Computed values

amorphous InGaZnO4 of low density (5.53 g/cm³), O atom (neighbours Ga at 1.86 Å (which has 4 O), In at 2.20 Å (6 O), In at 2.22 Å (5 O), In at 2.29 Å (5 O)), defect-free, quenched sample 1 by LAK ΔSCF on r²SCAN geometries (remark: not checked against measurements; a learned potential made the glass) => core-level O 1s binding-energy shift (relative to its element's mean in the defect-free film) 0.40 eV